Task: estimate the LDA result for FeLiP (space group P4/nmm).
Answer: electronic DOS in a window of about ±0.2 eV centered on the Fermi energy 0.509 states/eV per atom

Task: estimate the GGA-PBE result for a Ga dopant on a Sn site (Ga_Sn) in SnGe5Si2 (space group P3m1) (1 in 4).
Answer: substitutional energy -0.17 eV

Task: estimate the PET-OMat-S (machine-learned potential) result for a Ru dopant on a Mo site (Ru_Mo) (site 2 of 2) in delta-MoN (space group P63mc) (1 in 16).
Answer: substitutional energy 2.12 eV

Q: What does GGA-PBEsol give for an As dopant on a Sn site (As_Sn) in Si2GeSn (space group R3m) (1 in 7)?
A: The theoretical HOMO-LUMO gap is 0.000 eV.

Q: What does LDA give for Se substituting for N (next to 6 Al) in Al3GaN4 (space group Pm-3m) (1 in 16) (remark: doubtful: it includes the strain energy of another functional's geometry)?
A: The substitutional energy is 7.93 eV.

Task: estimate the GGA-PBE result for a (1 1 0)-oriented surface of chalcopyrite ZnGeAs2 (space group I-42d) (4.1 Å film).
Answer: mean NN distance 2.395 Å, slab thickness between the outermost nuclei 2.893 Å and minimum distance between any two atoms 2.379 Å

Task: estimate the PET-OMat-S (machine-learned potential) result for NiCoHfSi2 (space group I-4m2) (remark: without LO-TO splitting).
Answer: maximum zone-center phonon frequency (no LO-TO splitting) 508 1/cm

Task: estimate the HSE06@PBE result for a (11-20)-oriented surface of Zn3SSe2 (space group P3m1) (4.0 Å film).
Answer: theoretical Eg^dir 3.551 eV

Q: What does LDA give for a sheet of Bi2MnP2I2 (space group R-3m) (1 layer) (remark: doubtful: it includes the strain energy of another functional's geometry)?
A: The enthalpy of formation is -0.13 eV atom⁻¹.

Task: estimate the GGA-PBEsol result for a neutral vacancy on the Al sublattice (V_Al) in Al2Sc3N5 (space group R-3m) (40-atom cell, from the pure elements).
Answer: E_form 8.26 eV

Task: estimate the GGA-PBE result for a (0 0 1)-oriented surface of BiAsO4 (space group I41/a) (5.9 Å film).
Answer: electron affinity χ 4.71 eV

Task: estimate the HSE06@PBE result for Ge5S2Te3 (space group Cm).
Answer: theoretical electronic band gap 0.72 eV

Task: estimate the PBE+D3(BJ) result for Mo2WNbS8 (space group Pmm2).
Answer: unit-cell parameter a 3.189 Å, b-axis length 11.94 Å and c-axis lattice parameter 5.530 Å

Task: estimate the GGA-PBE result for the (110) surface of CeS (space group Fm-3m) (10.1 Å film).
Answer: workfunction 2.43 eV
When CeS (phase not stated) is measured, the work function is 3.66 eV (1500 K, thermionic emission).

Q: What does GGA-PBE give for a S dopant on a Se site (S_Se) in kieserite-type MgH2SeO5 (1 in 4)?
A: The substitutional energy is -3.20 eV.

Task: estimate the GW (G₀W₀@PBE) result for zinc-blende SnC (space group F-43m).
Answer: theoretical electronic band gap 1.27 eV